1. CH3CH2CH2CH2* → CH3CH2CH2CH* + H* on Mo(110): RPBE//rev-vdW-DF2 (remark: not checked against measurements) reaction energy with each species adsorbed separately -0.28 eV
2. bare Cu(111) slab, RuO4 adsorbed on a full inhibitor layer of benzenethiol (bound by PhSH → C6H5S* + ½ H2; 5.4 per nm²), 1.48 nm² supercell: r²SCAN+rVV10 (remark: the adsorbed precursor is ionized, so this holds only at about one per cell) minimum interatomic distance between O of the adsorbed molecule and H of the inhibitor layer 2.39 Å, h(Ru) of the precursor above the uppermost heavy atom of the unperturbed layer 2.9 Å, Q_Bader(adsorbate) -0.51 e
3. In,Nb:Hf0.5Zr0.5O2, orthorhombic Pbcn, 12.5% In + 12.5% Nb on cation sites, stress-free, Hf12Zr12In4Nb4O64 SQS supercell, one configuration: r²SCAN+rVV10 average volume per cation 36.57 Å³
4. interstitial H at the Σ11 (113)[1-10] symmetric tilt grain boundary in L12 Al3Sc, one solute atom per 1.11 nm²: DFT (r2SCAN) (remark: not checked against measurements) Rice-Wang ΔW_sep per solute, most favorable free-surface site on either side of the fracture (< 0 embrittling) -0.39 eV, ΔW_sep per unit area with the solute on its preferred fracture surface, at the most stable site -0.06 J m⁻², surface segregation energy from an interstitial site in bulk Al3Sc, solute at its most stable site on either fracture surface (negative if bound) -1.20 eV
5. interstitial O2 molecule in a-InGaZnO of composition In:Ga:Zn = 3:1:2, q = 0, molecular O2 (S = 1), no metal–O bonds: DFT (r2SCAN) (remark: a learned potential made the glass) O–O bond distance 1.205 Å, maximum harmonic wavenumber ν̃_max of the defect atoms, host held fixed 1597 1/cm, average net Bader charge on that O -0.03 e
6. amorphous Al2O3 with 7.2 F per nm², inhibitor layer of aniline (bound by aniline → aniline*), 1.11 nm² cell: optB88-vdW//r²SCAN+rVV10 (remark: r2SCAN+rVV10 missed its lab check on layers' densities and losses; one more molecule would fit; one patch of a glass that a learned potential made; the slab has a lower form) saturated surface coverage, with filling stopped when sites run out or the energy gain per further molecule is more than 0.5 eV below that of the first 0.9 molecules per nm²
7. gaseous FeCp(SiH3)(CO)2, name: dicarbonyl(cyclopentadienyl)(silyl)iron: r²SCAN-D4//ωB97X-D3(BJ) (remark: not checked against measurements) IE_v 8.12 eV, adiabatic EA 0.70 eV, anion vertical detachment energy 1.15 eV
8. hydrolysis of the Si–H bond of the silicon cluster model Si(SiH3)2F-H in water, +3 explicit H2O, pure H2O, associative: r²SCAN-D4/SMD//B3LYP-D4 (remark: this method missed its lab check) G_rel of the reactant complex (RC) at 25 °C, with the infinitely separated reactants set to zero 17.9 kJ/mol, relative Gibbs energy of the intermediate adduct (25 °C, separated reactants taken as zero) 57.0 kJ/mol, G_rel of the second TS (Si–H bond rupture with H transfer, 25 °C, zero at the isolated reactants) 53.8 kJ/mol, relative free energy of the product complex (PC) at 25 °C, with the sum of the isolated reactants set to zero -68.6 kJ/mol
9. a-In-Ga-Zn-O (In:Ga:Zn = 1:3:2) containing an O_i defect, site forming a peroxide in charge state 0, one O bonded to Ga (1.87 Å) and Zn (2.03 Å), the other to Zn (2.13 Å) and In (2.20 Å): DFT (r2SCAN) (remark: a learned potential made the glass; not checked against measurements, and a related check on crystals missed; one site in one model; includes a lasting rearrangement of the glass) (0/2−) transition level above the valence band 0.76 eV
10. underdense amorphous InGaZnO4 of density 4.75 g/cm³, O atom (bonded to 1 In and 2 Ga at 1.83 to 2.12 Å), undefected host, quenched structure no. 2: r²SCAN with semicore states (remark: such values missed their lab check; a learned potential made the glass) NQCC C_Q for ¹⁷O 4.93 MHz
11. iodine–hafnium neutral-atom pair in isolation, lowest electronic state found, unrestricted calculation: scalar-relativistic r²SCAN (remark: spin-contaminated, so the true ground state's may differ) number of excess majority-spin electrons at a distance of 0.4 Å 1, number of excess majority-spin electrons at a distance of 0.45 Å 1
12. wurtzite AlN with B on 16.7% of the cation sites, with the dopants confined to every second basal plane, stress-free, Al40B8N48 cell: hybrid DFT (HSE06) (remark: not checked against measurements) a-axis lattice parameter 3.041 Å, lattice parameter c 4.823 Å
13. clean TiN(100), reaction Mo(MeCp)(CO)2(NO) → Mo(MeCp)(CO)2(NO)* (between the inhibitors; Mo(MeCp)(CO)2(NO) = dicarbonyl(methylcyclopentadienyl)(nitrosyl)molybdenum) at a full inhibitor layer of bis(dimethylamino)dimethylsilane (bound by SiMe2(NMe2)2 → SiC4H12N* + C2H6N*; 1.1 per nm²), A = 1.78 nm², P = 10 Pa: transition-state theory on r²SCAN+rVV10 (remark: not checked against measurements; from a constrained structure, not a true saddle; its electronic state is in doubt; the top may be a constrained point on the way into the layer; with estimated vibrations) log10(ν / s⁻¹) of the reaction out of the adsorbed state at 250 °C 13.5, lg(k/s⁻¹) for the reaction starting from the adsorbed state, 250 °C 3.1
14. bare NiAl(110), intact adsorbed AlMe2Cl, coverage 1.08 per nm²: r²SCAN on r²SCAN+rVV10 geometries adsorbate-modified work function 4.96 eV
15. SiHF3* dissociation to SiHF2* + F* on the NiSi(111) surface exposing both Ni and Si: harmonic transition-state theory on RPBE//rev-vdW-DF2 base-10 logarithm of the forward reaction rate constant in s⁻¹ at 200 °C 0.6, base-10 logarithm of the forward reaction rate constant in s⁻¹ at 300 °C 2.5, base-10 logarithm of the forward reaction rate constant in s⁻¹ at 400 °C 3.9, 300 °C reverse rate constant per site at unit coverages, log10(k/s⁻¹) -3.6, base-10 logarithm of the reactive sticking coefficient at 300 °C -13.7
16. gaseous MoCl4(NMe2), name: tetrachloro(dimethylamido)molybdenum: r²SCAN-D4//ωB97X-D3(BJ) (remark: not checked against measurements) IE_v 8.15 eV, adiabatic IP 8.03 eV, vertical electron affinity (VEA) 2.95 eV, adiabatic EA 3.26 eV, anion vertical detachment energy 3.35 eV
17. α-cristobalite SiO2(101) surface with 4.9 single silanols/nm², etch step (*O)3SiF + HCl(g) + H2O(g) → (*O)2SiClF + *OH + H2O(g) (HCl breaking the Si-O back bond, with H2O as the proton's relay), 1.63 nm² surface cell: r²SCAN+rVV10 (remark: not checked against measurements; a better way to the gas may need less) desorption energy E_des of the volatile product 0.61 eV
18. pristine p(2×2)-reconstructed Si(100) with buckled dimers, C atom (bonded to H and 2 C, and to Si of the surface) of intact adsorbed Pt(MeCp)Me3, θ = 0.85 nm⁻²: HSE06 ΔSCF on r²SCAN+rVV10 geometries (remark: not checked against measurements; partly dissociated, with a bond stretched by over 18%; at best metastable, as a reacted form is lower) core-level C 1s binding-energy shift (relative to C bonded to H, 2 C and Pt in gaseous Pt(MeCp)Me3, 1.41, 1.43 and 2.33 Å from its heavy neighbours) -0.75 eV
19. R3m-phase InGaZnO4 doped on the In site at Sb/(Sb + In) = 25 at.% (3.1×10²¹ Sb atoms/cm³), layered Ga/Zn ordering, periodically repeated neutral impurities, r2SCAN lattice of the pure host crystal, spin-orbit coupling not included: DFT (r2SCAN) (remark: not checked against measurements) shift of the valence band maximum on doping, referenced to the host atomic cores -0.004 eV, valence-band-edge spectral weight after doping 99 %, Sb character at the top of the valence band 0.1 %
20. HfWSi (space group Pnma, orthorhombic), DFT-r2SCAN optimised structure, b_0 < a_0 < c_0: LAK ballistic-limit conductance per cross-sectional area, current crossing the (111) plane 0.320 ×10¹⁵ S/m²
21. a layer of atomic O on the Si-terminated NiSi2(111) surface, 5.9 O atoms/nm²: RPBE on rescaled rev-vdW-DF2 geometries (remark: the same calculation in rev-vdW-DF2 missed its lab check on pure metals; the layer reconstructs the surface, and other reconstructions may be lower; metastable, as a structure with a displaced host atom lies lower) mean adsorption energy per O atom (O taken from gaseous H2O minus H2, negative if exothermic) -0.11 eV
22. a-In-Ga-O (cation ratio In:Ga = 1:5), Ga atom (neighbours O at 1.86, 1.87 and 1.89 Å; H at 1.64 Å; nearest metal Ga at 3.22 Å; 1.64 Å from the defect) at an O vacancy holding two H (charge +2; as one H on metal and a hydroxyl; the missing O was bonded to 1 In and 3 Ga; nearest metals Ga at 1.9 Å, Ga at 2.2 Å, Ga at 2.3 Å, In at 2.5 Å and Ga at 3.6 Å): LAK on r²SCAN geometries (remark: such values missed their lab check; a learned potential made the glass) ⁷¹Ga QCC (C_Q) -6.8 MHz, electric-field-gradient (EFG) asymmetry η 0.85
23. V_O near the a-Al2O3/a-InGaZnO4 interface, at a depth of 1.6 Å in amorphous InGaZnO4 from interface 2: HISS (remark: one site in one model; shallow levels aren't counted; includes a wider rearrangement of the stack; a lower structure may be missing) q(E_F = E_VBM), a-InGaZnO4 2 e, stable charge q with the Fermi energy at the amorphous InGaZnO4 conduction-band edge 0.00 e
24. Ir(111) (clean surface), N atom (bonded to 2 H, and to 2 Ir of the surface) of intact adsorbed NH2, θ = 0.98 nm⁻²: RPBE ΔSCF on r²SCAN+rVV10 geometries (remark: not checked against measurements) N 1s CLS relative to N coordinated to 3 H in an isolated NH3 molecule, with the pre-adsorption surface work function added -1.67 eV